Computed values

compound	symmetry	system	method	remark	density of states within about 0.4 eV of the Fermi energy [states/eV per atom]
BaAu$_{2}$SnSb	I$\bar{4}$m2	-	optB88-vdW	-	0.397
ScAuGa	P$\bar{6}$m2	neutral Sc vacancy (V$_{Sc}$) (site 1 of 2), periodic cell with 36 atoms	r²SCAN	doubtful	0.424
TaNbMoAl$_{9}$	Fmm2	neutral Al vacancy (V$_{Al}$) (next to 8 Al, 2 Mo and 2 Ta), periodic cell with 36 atoms	SOGGA	-	0.218
Rh$_{2}$Sn	Pnma	-	rev-vdW-DF2	-	0.741
Y$_{3}$NiIn$_{2}$Ga$_{3}$	P31m	Zn at the Ga position (Zn$_{Ga}$), substituted fraction x = 1/9	HSE	-	0.277
Mg$_{2}$YCu$_{9}$	C2/m	neutral Mg vacancy (V$_{Mg}$), periodic cell with 36 atoms	GAM	-	0.414
La2Au3Zn6	P31m	neutral Au-on-La antisite, 33-atom cell	BEEF-vdW	-	0.534
Pd$_{7}$BiAs$_{2}$	Fmmm	-	HSE	-	0.359